{"compound": "Al1 Ga5 N6", "space_group": "P31m, trigonal", "system": "under biaxial strain of -0.75% in the (0001) plane", "method": "GGA-PBE", "cell length a [angstrom]": 5.505, "unit cell dimension c [angstrom]": 5.228, "theoretical density [g/cm^3]": 5.563, "average nearest-neighbour interatomic distance [angstrom]": 1.932, "d_min(N–first shell) [angstrom]": 1.896, "longest center-to-vertex distance in the N coordination polyhedron [angstrom]": 1.975}
{"compound": "ScInAlN3", "space_group": "Imm2", "system": "-1.5% uniaxial strain along [100]", "method": "PET-OMat-S+D3(BJ) (machine-learned potential)", "strain-induced change in total energy [meV/atom]": 3.216, "uniaxial stress (tension positive) [GPa]": -6.378}
{"compound": "Nb1 W7", "space_group": "P-4m2, tetragonal", "system": "uniaxial strain ∥ [100]: +0.8%", "method": "PET-OMat-S (machine-learned potential)", "V/N [Å^3/atom]": 16.8}
{"compound": "Na1 P1 Pd1 Se4", "space_group": "I4/mcm, tetragonal", "system": "under biaxial strain of -1% in the (100) plane", "method": "GGA-PBEsol", "conduction-band effective mass [m0]": 0.38}